{"compound": "SrPdAsO6", "space_group": "P312", "method": "r2SCAN meta-GGA", "ε1 at 633 nm": 4.5, "optical dielectric constant (imaginary part, 633 nm)": 0.56}
{"compound": "RhSr₂As", "space_group": "P2₁/m, monoclinic", "method": "r2SCAN+rVV10", "ε1 at 633 nm": 4.0, "optical dielectric constant (imaginary part, 633 nm)": 13}
{"compound": "Sr2Pd4AuSb3", "space_group": "P-4m2", "method": "r2SCAN meta-GGA", "ε1 at 633 nm": -5.6, "optical dielectric constant (imaginary part, 633 nm)": 13}
{"compound": "RhMn₂", "space_group": "Cmcm, orthorhombic", "method": "r2SCAN meta-GGA", "ε1 at 633 nm": 3.9, "optical dielectric constant (imaginary part, 633 nm)": 37}
{"compound": "Rh4SnSb3", "space_group": "Pm", "method": "r2SCAN meta-GGA", "ε1 at 633 nm": 6.5, "optical dielectric constant (imaginary part, 633 nm)": 22}
{"compound": "Au₃RhY₄", "space_group": "P4/mmm, tetragonal", "method": "r2SCAN meta-GGA", "ε1 at 633 nm": -4.3, "optical dielectric constant (imaginary part, 633 nm)": 6.4}
{"compound": "Ca2Ni4ZnP3", "space_group": "P-4m2", "method": "r2SCAN meta-GGA", "ε1 at 633 nm": -2.7, "optical dielectric constant (imaginary part, 633 nm)": 14}
{"compound": "Ti2MoPd", "space_group": "Fm-3m", "method": "r2SCAN meta-GGA", "ε1 at 633 nm": 3.4, "optical dielectric constant (imaginary part, 633 nm)": 26}